Simulation summary

GdHgCd2 (Cmcm), (041) surface; r2SCAN; vacuum work function 3.82 eV
Sr3CuGa2 (C2/c), (010) surface; r2SCAN; vacuum work function 2.17 eV
Ti2Ge3 (Cmce), (021) surface; r2SCAN; vacuum work function 4.09 eV
Cr$_5$Si (#65), (131) surface plane; r2SCAN; vacuum work function 4.74 eV
Nb$_2$Al$_3$ (#139), (001) surface plane; r2SCAN; vacuum work function 4.41 eV
ZrTe$_2$S (#11), (100) surface plane; rev-vdW-DF2; vacuum work function 4.72 eV
LaZn3Ge (Cmcm), (131) surface; r2SCAN; vacuum work function 3.79 eV
BaCu$_4$S$_4$ (#164), (11$\bar{2}$1) surface plane; r2SCAN; vacuum work function 3.29 eV
Ho$_5$Tl$_4$ (#193), (30$\bar{3}$4) surface plane; PBEsol; vacuum work function 3.58 eV
BaAu$_2$Bi$_4$ (#136), (100) surface plane; r2SCAN+rVV10; vacuum work function 3.35 eV
Sc$_4$TaRu$_5$ (#123), (110) surface plane; r2SCAN; vacuum work function 4.15 eV
Hf$_3$C$_2$N (#164), (10$\bar{1}$2) surface plane; PBEsol; vacuum work function 3.20 eV
Y$_4$N$_3$ (#12), (31$\bar{1}$) surface plane; r2SCAN; vacuum work function 2.36 eV
ZrGaAl2 (I4/mmm), (112) surface; r2SCAN; vacuum work function 3.79 eV
beta-NiGa, (110) surface plane, nonmagnetic calculation; LDA; vacuum work function 5.03 eV
NdMg$_5$Ni (#63), (011) surface plane, nonmagnetic calculation; PBEsol; vacuum work function 3.25 eV